{"formula": "ZrS2", "case": "sheet, on the lattice of ZrSe2", "xc": "DFT-PBEsol", "electron affinity [eV]": 6.0}
{"formula": "zirconium molybdate", "case": "2D form, +1.6% in-plane uniaxial strain perpendicular to the shortest lattice vector", "xc": "DFT-PBEsol", "electron affinity [eV]": 5.5}
{"formula": "SnSSe", "case": "2D form, cell parameters taken from PtSSe", "xc": "DFT-r2SCAN", "remark": "doubtful", "electron affinity [eV]": 5.1}
{"formula": "TaReS4", "case": "2D form", "xc": "DFT-PBEsol", "electron affinity [eV]": 4.4}
{"formula": "manganese(II) bromide", "case": "2D form", "xc": "DFT-HSE06", "remark": "not the ground state", "electron affinity [eV]": 3.1}
{"formula": "lead selenide", "case": "2D form, -1% in-plane uniaxial strain perpendicular to the shortest lattice vector", "xc": "DFT (LDA)", "electron affinity [eV]": 3.5}
{"formula": "gallium selenide", "case": "2D form, -3% in-plane uniaxial strain perpendicular to the shortest lattice vector", "xc": "HSE06@PBE", "electron affinity [eV]": 3.6}
{"formula": "WTeSe", "case": "2D form, biaxially strained in plane by +2.25%", "xc": "DFT-PBE", "electron affinity [eV]": 3.8}
{"formula": "ScBiSe2Te", "case": "2D form", "xc": "r2SCAN+D3(BJ)", "remark": "doubtful", "electron affinity [eV]": 4.0}
{"formula": "GeBi2Te4", "case": "2D form, +1.6% in-plane uniaxial strain perpendicular to the shortest lattice vector", "xc": "PW91", "electron affinity [eV]": 4.1}
{"formula": "HfSn3S8", "case": "sheet", "xc": "DFT-r2SCAN", "electron affinity [eV]": 5.8}
{"formula": "Bi2Se2Te", "case": "sheet", "xc": "rSCAN", "electron affinity [eV]": 4.6}